Calculated properties

compound  symmetry  functional  result
ZrRhZnIn  F-43m, No. 216  DFT (r2SCAN)  average QTAIM atomic volume of Zr 14.2 Å³; average QTAIM atomic volume of Rh 21.5 Å³; average QTAIM atomic volume of Zn 15.2 Å³; average QTAIM atomic volume of In 18.0 Å³
Sc5Fe2Te2  Cmcm, No. 63  DFT (r2SCAN)  average QTAIM atomic volume of Sc 13.9 Å³; average QTAIM atomic volume of Fe 24.2 Å³; average QTAIM atomic volume of Te 37.2 Å³
PbAcO2Br  I4mm, No. 107  r2SCAN+rVV10  average QTAIM atomic volume of Pb 24.8 Å³; average QTAIM atomic volume of Ac 23.1 Å³; average QTAIM atomic volume of O 14.5 Å³; average QTAIM atomic volume of Br 35.8 Å³
Rb2LiCaI5  Cmc21, No. 36  r2SCAN+rVV10  average QTAIM atomic volume of Rb 29.5 Å³; average QTAIM atomic volume of Li 4.2 Å³; average QTAIM atomic volume of Ca 14.8 Å³; average QTAIM atomic volume of I 56.2 Å³
Mg3Rh3In2  Pmmm, No. 47  DFT (r2SCAN)  average QTAIM atomic volume of Mg 5.9 Å³; average QTAIM atomic volume of Rh 24.7 Å³; average QTAIM atomic volume of In 20.8 Å³
CaPd2P2  P4/nmm  DFT (r2SCAN)  average QTAIM atomic volume of Ca 13.2 Å³; average QTAIM atomic volume of Pd 18.3 Å³; average QTAIM atomic volume of P 18.2 Å³
NaInUCl6  P-31c, No. 163  r2SCAN+U  average QTAIM atomic volume of Na 9.3 Å³; average QTAIM atomic volume of In 32.8 Å³; average QTAIM atomic volume of U 19.1 Å³; average QTAIM atomic volume of Cl 36.5 Å³
Ra3Ga3NbSi2O14  P321, No. 150  DFT (r2SCAN)  average QTAIM atomic volume of Ra 27.5 Å³; average QTAIM atomic volume of Ga 8.6 Å³; average QTAIM atomic volume of Nb 8.9 Å³; average QTAIM atomic volume of Si 2.9 Å³; average QTAIM atomic volume of O 15.6 Å³
Mg2Si2As3P  C2, No. 5  DFT (r2SCAN)  average QTAIM atomic volume of Mg 7.1 Å³; average QTAIM atomic volume of Si 12.1 Å³; average QTAIM atomic volume of As 36.1 Å³; average QTAIM atomic volume of P 35.0 Å³
SrMgSn2  Pnma, No. 62  DFT (r2SCAN)  average QTAIM atomic volume of Sr 22.4 Å³; average QTAIM atomic volume of Mg 8.7 Å³; average QTAIM atomic volume of Sn 44.3 Å³
DyNiGa4  Cmcm, No. 63  DFT (r2SCAN)  average QTAIM atomic volume of Dy 16.6 Å³; average QTAIM atomic volume of Ni 14.4 Å³; average QTAIM atomic volume of Ga 17.3 Å³
Rb2SiTeSeS  C2/m, No. 12  r2SCAN+rVV10  average QTAIM atomic volume of Rb 30.4 Å³; average QTAIM atomic volume of Si 9.4 Å³; average QTAIM atomic volume of Te 56.1 Å³; average QTAIM atomic volume of Se 46.0 Å³; average QTAIM atomic volume of S 37.0 Å³